Calculated properties

Cu16Cd8Sn7ReTe16S16 in Fmm2, (001) slab
functional: r²SCAN+rVV10
surface energy per unit area: 0.47 J/m²

CuInO3 in R3m
functional: DFT (r2SCAN)
magnetic moment: 0.00 Bohr magnetons per atom

Sr5Ga6O14 in P2_1/c
functional: r²SCAN+rVV10
elongation of the Wulff polyhedron: 1.07
ECS flatness: 1.045
surface area fraction of the dominant form on the equilibrium crystal shape: 24 %
surface energy weighted by Wulff facet area fractions: 1.20 J/m²
E_form (5 nm NP): -2.473 eV/atom
Wulff shape sphericity Ψ: 0.95

SrPt(PO4)2 in C2/m
functional: r²SCAN+rVV10
mean atomic volume: 12.5 A^3/atom

CuMgInTe3 in I-42d
functional: r²SCAN+rVV10
bulk modulus B0: 47 GPa

CaCu5-type SrPt5, (11-20) slab
functional: DFT (r2SCAN)
surface energy per unit area: 1.66 J/m²

layered perovskite Sr2MoO4 in I4/mmm, (001) surface
functional: DFT-PBEsol
E_vac − EF: 1.57 eV

PtSbTe in P2_13
functional: DFT-PBEsol
bulk modulus B0: 107 GPa